Simulation summary

At the r²SCAN+rVV10 level, Ba2 S5 W1 [I4mm, #107] shows a splitting of the top two valence bands of 0.44 eV. According to r²SCAN+rVV10, C14H17NO3S [P21] has a splitting of the top two valence bands of 0.00 eV. At the r²SCAN+rVV10 level, Cd4 Mg1 Te5 [R3m, #160] shows a splitting of the top two valence bands of 0.00 eV. At the r2SCAN level, O12 Ti3 W2 [Pbcn, #60] shows a splitting of the top two valence bands of 0.00 eV. According to r2SCAN, P7 Y1 [P2_1/c, #14] has a splitting of the top two valence bands of 0.00 eV. At the r2SCAN level, Sr2CrN3 [P-1] shows a splitting of the top two valence bands of 1.09 eV. According to r²SCAN+rVV10, Cl8 Ga2 In1 Tl1 [P-3, #147] has a splitting of the top two valence bands of 1.20 eV. At the r2SCAN level, Bi1 O8 P2 Y1 [I-4m2, #119] shows a splitting of the top two valence bands of 0.66 eV. According to r2SCAN, CaSc2HfO6 [R3] has a splitting of the top two valence bands of 0.06 eV. According to r²SCAN+rVV10, Br2 Cl1 Ge1 Rb1 [P4/mmm, #123] has a splitting of the top two valence bands of 2.55 eV. According to r2SCAN, Bi1 Mo1 O6 Sc1 [P-31c, #163] has a splitting of the top two valence bands of 1.11 eV. According to r²SCAN+rVV10, Ag1 Rb1 S1 [Cmcm, #63] has a splitting of the top two valence bands of 0.32 eV. At the r2SCAN level, CuAu-ordered GaAlN2 [P-4m2] shows a splitting of the top two valence bands of 0.00 eV. At the r2SCAN level, As2 F9 Tl3 [P-3m1, #164] shows a splitting of the top two valence bands of 2.24 eV. At the r²SCAN+rVV10 level, Br3 Sb1 Sr2 Yb1 [P4/mmm, #123] shows a splitting of the top two valence bands of 0.00 eV. According to r²SCAN+rVV10, C10H18N4O4S3 [P-1] has a splitting of the top two valence bands of 0.00 eV.